Crystal, Symmetry, Functional, Remark, Debye temperature ΘD from the average sound velocity [K]
monoclinic Co1 Si1 Zn1, "P2_1/m, monoclinic", DFT-r2SCAN, -, 471.4
tetragonal Ag1 Al2 Pd1, "P4/mmm, tetragonal", DFT-PBEsol, -, 321.5
orthorhombic Ag1 La1 Pt2 Tl2, "Cccm, orthorhombic", DFT-HSE06, -, 188.5
monoclinic C3 Ge5, "Cm, monoclinic", GFN1-xTB (tight binding), -, 353.3
MoPb2, I4/mcm, DFT-PBEsol, -, 265.1
ZrTaW2Si2, Fmm2, DFT-PBEsol, -, 404.9
monoclinic Au2 Br3 I1 Rb6, "C2, monoclinic", DFT-PBEsol, -, 113.5
orthorhombic Br2 Cl2 Li2 Mg1, "Cmmm, orthorhombic", DFT-PBEsol, -, 254.4
orthorhombic As2 Ga1 In3 Sb2, "Pmm2, orthorhombic", PET-OMAD-S (machine-learned potential), -, 215.2
tetragonal Al2 Ta1 Zn1, "I4/mmm, tetragonal", DFT-PBEsol, -, 443.9
trigonal As1 K1 Sn1, "P3m1, trigonal", DFT (LDA), -, 214.9
KNaCu2Te2, P-3m1, DFT-PBEsol, -, 230.2
trigonal B1 Ga1 In1 P3, "P3m1, trigonal", DFT-PBEsol, -, 409.4
monoclinic C2 Cl1 F1 La2 N4, "Pm, monoclinic", DFT-PBEsol, -, 370.1
Ga5P3As2, I-4m2, DFT-r2SCAN, -, 407.6
tetragonal Au3 Sb1 Se4, "I-42m, tetragonal", DFT-PBEsol, -, 132.7
triclinic Cl3 F1 P1 Rb1, "P1, triclinic", DFT-r2SCAN, -, 126.0
monoclinic Br4 In1 K1 Tl2, "P2/m, monoclinic", DFT-PBEsol, -, 119.9
tetragonal Ni1 Ta1, "P4/mmm, tetragonal", DFT (LDA), -, 288.5
monoclinic Ba4 Bi3 P1 Zn2, "Cm, monoclinic", DFT-PBEsol, -, 160.6
orthorhombic Pb4 Se5 Sr1, "Immm, orthorhombic", DFT-PBEsol, -, 208.7
BeCd2Zn5Te8, R3m, DFT-PBEsol, -, 210.1
CaYAgIn, F-43m, DFT-PBEsol, -, 232.4
trigonal Al1 Fe1 Mo1, "P-3m1, trigonal", MACE-MPA-0 (machine-learned potential), not the ground state, 387.5